{"formula": "tetragonal BeMgH4", "sg": "I41/amd", "xc": "DFT-HSE06", "theoretical minimum direct band gap [eV]": 5.76}
{"formula": "tetragonal GaHg2CuTe4", "sg": "I-42m", "xc": "DFT-HSE06", "theoretical minimum direct band gap [eV]": 0.59}